Calculated properties

Crystal; Space group; Case; Theory; Remark; Result
the reaction RuCl4* + BH2* → RuCl3* + BH2Cl* on Ru(0001); -; -; harmonic transition-state theory on r2SCAN+rVV10//rev-vdW-DF2; "the same calculation in rev-vdW-DF2 missed its lab check on barriers; further bonds break past the saddle"; "200 °C forward rate constant per site at unit coverages, log10(k/s⁻¹) 7.9; 300 °C forward rate constant per site at unit coverages, log10(k/s⁻¹) 9.0; 400 °C forward rate constant per site at unit coverages, log10(k/s⁻¹) 9.6; base-10 logarithm of the per-site reverse rate constant in s⁻¹ at 300 °C and unit coverages 13.0"
surface formed by adsorbing HF on bare MgO(100) at an areal density of 2.8 nm⁻²; -; reaction HF(g) → HF(surface, split or whole), 1.41 nm² cell; r2SCAN+rVV10; "not checked against measurements; a rebuilt layer, which a real surface needn't reach"; "mean energy change of the reaction on going from zero to this coverage -1.61 eV; average ΔE of reaction over the coverage range from 0.7 per nm² to the present coverage -1.76 eV"
amorphous oxide with a metal composition of In:Ga:Zn = 10:1:1; -; "O atom (neighbours In at 2.06 Å (which has 4 O), In at 2.20 Å (6 O), In at 2.20 Å (6 O), In at 2.42 Å (5 O); 2.83 Å from the defect) at an O vacancy (charge 0; the missing O was bonded to 2 In and 1 Ga; nearest metals Ga at 1.8 Å, In at 2.1 Å, In at 2.6 Å, In at 3.1 Å and In at 3.2 Å)"; r2SCAN; "not checked against measurements; a learned potential made the glass; it may ionize in a larger cell; with the core hole its sign may differ"; "ΔEB(O 1s, initial state) with respect to the pristine-film O average 0.66 eV; O 1s BE shift (initial state only, same atom, defective minus pristine) 0.21 eV"
w-Al₀.₈₃Sc₀.₁₇N:Gd with Gd at 16.7% of cation sites; -; stress-free, one quasi-random Al32Sc8Gd8N48 cell, lowest unconstrained path found for polarization reversal in 48 formula units; LDA; not checked against measurements; ferroelectric switching barrier 44.6 meV per formula unit
AlN(0001) with 3/4 ML NH₂ and 1/4 ML NH₃ on the top-layer Al atoms; -; reaction N-H* + HfCp(OMe)3 → N-Hf(C5H5)(OMe)2* + MeOH (HfCp(OMe)3 = (cyclopentadienyl)trimethoxohafnium), 1.00 nm² cell; HSE06-D3(BJ)//r2SCAN+rVV10; "not checked against measurements; the polar slab has an unscreened field"; "reaction energy to the adsorbed products, relative to the separated reactants -0.34 eV; overall energy change of reaction from isolated reactants to isolated products -0.32 eV; energy cost of desorbing the volatile by-product 0.01 eV"
polar orthorhombic (Pca21) Hf0.5Zr0.5O2 with Mn on 6.25% of the cation sites and compensating vacancies on 3.12% of the O sites; -; stress-free, one quasi-random Hf15Zr15Mn2O62 cell, uniform polarization reversal with oxygen crossing the cation planes, through Pbcm; r2SCAN+rVV10; "this method missed its lab check; real films switch at far lower fields"; "ideal coercive field from the steepest point of the switching energy profile, forward 16.0 MV/cm; intrinsic coercive field from max. dE/dP along the path, backward switching 16.1 MV/cm"
SrTiO₃ (perovskite, 8 f.u. cell, 4 Ba in place of Sr); -; one quasi-random cell, (001) film clamped to the lattice of SrVO3, space group P42mc, pseudocubic axes a ≤ b; PBEsol; "the same calculation in r2SCAN+rVV10 missed its lab check; for one orientation of the dopants; the cell is polar, so this may be a frozen ferroelectric's response; r2SCAN+rVV10 missed a lab check of how strain shifts anatase's soft mode; omits the quantum motion that keeps real SrTiO3 non-polar"; "frequency of the soft mode polarized along a 174 1/cm; soft-mode frequency ωs in the b direction 174 1/cm; soft-mode wavenumber along c 162 1/cm; fraction of the a-axis ionic permittivity due to the soft mode 0.11; relative weight of the soft mode in the phonon part of the permittivity (E ∥ b) 0.11; soft-mode dielectric strength normalised to the sum over all polar phonons (E ∥ c) 0.47"
Si; Fd-3m, #227; periodically ordered alloy containing 1 In_Si per 16 Si lattice sites, neutral Si15In cell of symmetry F-43m, in shear on (111) along [11-2], other stresses relaxed; r2SCAN; -; "volumetric strain at a shear strain of 21% -1.6 %; volumetric strain at a shear strain of 24.5% -2.3 %; volumetric strain at a shear strain of 28% -3.0 %; volumetric strain at a shear strain of 31.5% -3.9 %; volumetric strain at a shear strain of 35% -4.8 %; volumetric strain at a shear strain of 38.5% -5.8 %"
β-Ga₂O₃; C2/m, #12; Li–Li complex (LiGa–LiGa), in its lowest form at each charge; HSE06; not checked against measurements; "lowest principal value of the force dipole tensor at defect charge q = 0 (positive when it dilates the crystal) -5.7 eV; P2 (q = 0), elastic dipole tensor eigenvalue with P1 ≤ P2 ≤ P3 (positive for expansion) 5.4 eV; P1 in the 0 charge state (elastic dipole principal values ordered P1 ≥ P2 ≥ P3, positive for dilatation of the crystal) 19.5 eV"
rutile TiO2 with 6 Hf for Ti in 8 formula units; -; one quasi-random cell, stress-free, space group Cm, the ideal rutile cell's axes a ≤ b, single domain at 0 K and fixed strain; PBEsol; "the same calculation in r2SCAN+rVV10 missed its lab check; the cell is polar, so this may be a frozen ferroelectric's response; undoped rutile TiO2 comes out much too soft"; "static relative permittivity εr (lowest principal value) 30.7; intermediate principal static dielectric constant 39.4; largest principal static dielectric constant 44.1"
OsCp2 adsorbed on α-cristobalite SiO2(101) with 4.9 single silanols per nm²; -; coverage 0.61 per nm², intact; r2SCAN+rVV10; -; "surface distortion energy 0.16 eV; adsorbate distortion energy 0.04 eV; interaction energy between the distorted adsorbate and distorted surface -1.05 eV; nonlocal dispersion component of E_ads -0.43 eV"
vacuum-separated HfO₂ (100) slab containing 6 cation planes and constructed from the non-centrosymmetric orthorhombic structure (space group Pca2_1); -; polar axis c, 1×2 cell, bare, doped with 2 Y for Hf and 1 O vacancy per 51 Å² cell, dopants in the middle layers; r2SCAN+rVV10; "not checked against measurements; the doped film is only metastable"; "dopant solution energy (bixbyite Y₂O₃ consumed, monoclinic HfO₂ formed) 0.747 eV per Y; magnitude of the dopant-induced change in the vacuum potential step across the slab 0.43 eV"